We ran a mean-field microkinetic model on rev-vdW-DF2 (worse than guessing on published processes) on thermal ALD of W on W(110) using W(CH3)6 and O3 (doses: 10 Pa for 2 s then 100 Pa for 10 s, with 5 s purges) (remark: this model missed its lab check; the growth of metal is probably false, as such processes give oxides; the model has no sink for the precursor's carbon, so any that stays limits growth; saturation is unsure, as dense layers rebuild the surface; self-limited growth) and found that its net W growth per cycle (200 °C) is 2.3 atoms/nm², its net W growth per cycle (300 °C) is 2.2 atoms/nm² and its net W growth per cycle (400 °C) is 2.4 atoms/nm².